Calculated properties

At the rev-vdW-DF2 level, the N/Cu(100) penetration TS (adsorbed N at 5.1 nm⁻² (3/cell), least-bound atom only, rest left on the surface, connecting its best site in the top 2.15 Å with its best site 2.15–4.3 Å into the slab) shows a height h of N above the top atoms of the bare surface of -1.98 Å, a N–Cu nearest-neighbour distance of 1.88 Å, a d(N–N) to the nearest other atom of the adlayer of 3.24 Å and a Bader charge of the nitrogen atom of -1.04 e.
At the rev-vdW-DF2 level, atomic N on the Si/Ti-terminated C54-TiSi2(131) surface (axis order a < b < c, 1.4 N·nm⁻², most stable site) shows a height h of N above the top atoms of the bare surface of 0.82 Å, a N–Si nearest-neighbour distance of 1.73 Å, a N–Ti nearest-neighbour distance of 1.96 Å and a Bader charge of the nitrogen atom of -1.69 e.